Br1 Cl1 Cs2 I4 Ti1 (Cm, monoclinic) / LDA / mean shortest distance from I to any other atom: 2.734 Å / mean shortest distance from Cl to any other atom: 2.281 Å
Br1 I3 P4 Sn4 (Cm, monoclinic) / PBEsol / mean shortest distance from I to any other atom: 2.956 Å / mean shortest distance from Br to any other atom: 2.818 Å